First-principles data

compound, case, method, remark, result
pristine (0001) facet of Ru, "ordered monolayer of the thiol C11H24S (R-SH → RS* + ½ H2, R = undecyl), 3.97 molecules per nm², 1 per cell", BEEF-vdW on rev-vdW-DF2 geometries, this kind of calculation missed its lab check; such changes were mostly too negative, ΔWF upon coating -1.97 eV
pristine (110) facet of W, "ordered monolayer of the sulfonic acid C8H18O3S (R-SO3H → RSO3* + ½ H2, R = octyl), 4.04 molecules per nm², 2 per cell", r²SCAN+rVV10 on rev-vdW-DF2 geometries, this kind of calculation missed its lab check; such changes were mostly too negative, ΔWF upon coating -3.44 eV
pristine (111) facet of Cu, "ordered monolayer of the phosphonic acid C12H27O3P (R-PO(OH)2 → RPO3* + H2, R = dodecyl), 4.55 molecules per nm², 1 per cell", BEEF-vdW on rev-vdW-DF2 geometries, this kind of calculation missed its lab check; such changes were mostly too negative, ΔWF upon coating -0.93 eV
bare m-HfO2(001) surface, "ordered monolayer of the carboxylic acid C19H38O2 (R-COOH → RCOO* + H*, R = octadecyl, H* on a surface anion), 3.79 molecules per nm², 1 per cell", BEEF-vdW on rev-vdW-DF2 geometries, this kind of calculation missed its lab check; such changes were mostly too negative; includes a rearrangement of the surface, "ΔΦ (vacuum level shift, no band bending) -1.73 eV"
clean alpha-Al2O3 (0001), "ordered monolayer of the thiol C10H5F17S (R-SH → RS* + H*, R = 1H,1H,2H,2H-perfluorodecyl, H* on a surface anion), 2.04 molecules per nm², 2 per cell", rev-vdW-DF2, "this kind of calculation missed its lab check; such changes were mostly too negative; a surface atom has sunk, which raises the work function, and another form may be as low", "ΔΦ (vacuum level shift, no band bending) 0.57 eV"
bare Ag(111), "ordered monolayer of the thiol C6H6S (R-SH → RS* + ½ H2, R = phenyl), 3.47 molecules per nm², 1 per cell", BEEF-vdW on rev-vdW-DF2 geometries, this kind of calculation missed its lab check; without the metal adatoms that real thiolates bind; such changes were mostly too negative, ΔWF upon coating -0.17 eV
pristine (0001) facet of Co, "ordered monolayer of the amine C6H7N (R-NH2 → RNH2*, R = phenyl), 4.76 molecules per nm², 2 per cell", r²SCAN+rVV10 on rev-vdW-DF2 geometries, this kind of calculation missed its lab check; such changes were mostly too negative, ΔWF upon coating -2.44 eV
H:Ge(100)-(2×1) with one Ge–H bond per dimer atom, "ordered monolayer of the alkene C4H8 (Ge-H* + R-CH=CH2 → Ge-CH2CH2R*, R = ethyl), 3.13 molecules per nm², 1 per cell", r²SCAN+rVV10 on rev-vdW-DF2 geometries, this kind of calculation missed its lab check; such changes were mostly too negative, "ΔΦ (vacuum level shift, no band bending) -0.65 eV"
unfunctionalized TiN(100), "ordered monolayer of the thiol C6H6S (R-SH → RS* + ½ H2, R = phenyl), 4.48 molecules per nm², 2 per cell", optB88-vdW on rev-vdW-DF2 geometries, this kind of calculation missed its lab check; such changes were mostly too negative; noisy by about 0.05 eV, ΔWF upon coating 0.62 eV
pristine (110) facet of Mo, "ordered monolayer of the alkyne C8H6 (R-C≡CH → RCC* + ½ H2, R = phenyl), 4.09 molecules per nm², 2 per cell", rev-vdW-DF2, this kind of calculation missed its lab check; such changes were mostly too negative, ΔWF upon coating -0.78 eV
pristine (110) facet of Ta, "ordered monolayer of the phosphonic acid C6H7O3P (R-PO(OH)2 → RPO3H* + ½ H2, R = phenyl), 3.72 molecules per nm², 2 per cell", r²SCAN+rVV10 on rev-vdW-DF2 geometries, this kind of calculation missed its lab check; such changes were mostly too negative, ΔWF upon coating -2.84 eV
bare m-WO3(001) surface, "ordered monolayer of the phosphonic acid C10H6F17O3P (R-PO(OH)2 → RPO3H* + H*, R = 1H,1H,2H,2H-perfluorodecyl, H* on a surface anion), 3.69 molecules per nm², 2 per cell", rev-vdW-DF2, "this kind of calculation missed its lab check; such changes were mostly too negative; protons moved, so the layer isn't quite the equation's product", "ΔΦ (vacuum level shift, no band bending) -0.15 eV"